Computed values

DFT-HSE06 predicts that Sn_Hf-V_O in monoclinic hafnium dioxide [P21/c, No. 14] (on the O site with 3 Hf neighbours at a mean 2.08 Å, net spin 0 μB at charge +2 and 1 μB at charge +1, in a metastable form at charge +1) (remark: one charge is never the lowest (negative U); the host also self-traps holes; such values missed their lab check) has an emission width at 0 K (hole capture at charge +1) of 0.55 eV.